First-principles data

| Formula | System | Functional | Remark | Segregation energy from an interstitial site in bulk RuAl (negative if bound) (most stable site) [eV] |
|---|---|---|---|---|
| interstitial B at the Σ9 (221)[1-10] symmetric tilt grain boundary in CsCl-type RuAl | one solute atom per 0.80 nm² | r2SCAN meta-GGA | not checked against measurements | -1.78 |